Computed values

| formula | symmetry | case | theory | depth of the donor charge transition level from the CBM [eV] | ionization energy of the deepest defect level, measured from the nearer band edge [eV] |
|---|---|---|---|---|---|
| Zn2TeO5 | C2/c | O vacancy | r2SCAN, against HSE06's band edges | 1.27 | 1.47 |